Simulation summary

Task: estimate the PBE0-D3(BJ)//ωB97X-D3(BJ) result for the reaction of WCl₅ with N₂H₄ to form W(NH₂NH)Cl₄ and HCl in the gas phase (remark: the same calculation in ωB97M-V missed its lab check on transition metals' reaction enthalpies; strong spin-orbit coupling is left out).
Answer: reaction enthalpy at 298 K -48.2 kJ/mol